Computed values

Within RPBE, an O vacancy near the interface of nitrided SiO2 on the polar faces of 4H-SiC (2.1 Å into the amorphous SiO2 from interface 1, the Si face, (0001), of 4H-SiC against nitrided SiO2, total charge 0, reaction: Si-Si + HF → Si-F + H-Si) (remark: one path at one site in one model; an end point may not be fully relaxed; not checked against measurements) is found to have an initial-state energy relative to the isolated neutral site and gas-phase HF of -0.08 eV, a relative energy of the transition state (zero: separated neutral site and HF gas molecule) of 0.88 eV and an EFS relative to neutral site + HF(g) of -2.00 eV.
vacant O site near the boundary between non-crystalline HfO₂ and non-crystalline SiO₂ (model 2) (5.3 Å into the amorphous SiO2 from interface 1, total charge 0, reaction: Si-Si + HF → Si-F + H-Si) was studied in r2SCAN+rVV10 (remark: one path at one site in one model; not checked against measurements), where its initial-state energy relative to the isolated neutral site and gas-phase HF equals -0.51 eV, its relative energy of the transition state (zero: separated neutral site and HF gas molecule) equals 0.70 eV and its EFS relative to neutral site + HF(g) equals -2.64 eV.
a regular Ga–O bond near the Al₂O₃/GaN(0001) interface (0.1 Å into the amorphous Al2O3 from interface 1, the Ga face, (0001), of GaN against Al2O3, total charge 0, reaction: among the atoms of Ga-O + HF, a step that breaks Ga-O, Al-F, O-H and Al-F and forms Ga-F, O-H, O-Al and O-Al) was studied in HISS (remark: one path at one site in one model; not checked against measurements), where its initial-state energy relative to the isolated neutral site and gas-phase HF equals -1.00 eV and its EFS relative to neutral site + HF(g) equals 0.28 eV.